DFT results

Calculations on CrNi2Ir (space group P4/mmm) with r2SCAN yield a magnetisation μ0M of 0.37 T and a spin polarization at the Fermi level of 68 %.